First-principles data

According to PBEsol, SmAuO<sub>3</sub> [Pm-3m] has a calculated density of 9.838 g cm⁻³, a ⟨d<sub>NN</sub>⟩ of 2.196 angstrom, a lattice parameter along the a axis of 4.056 angstrom and a mean bond length between the Au site and its 6 nearest neighbours of 2.028 angstrom.